{"formula": "Si2Te", "sg": "Cmcm", "xc": "r²SCAN+rVV10", "calculated band gap of a free layer [eV]": 0.00}
{"formula": "SrBi2O4", "sg": "C2/m", "xc": "r²SCAN+rVV10", "calculated band gap of a free layer [eV]": 3.60}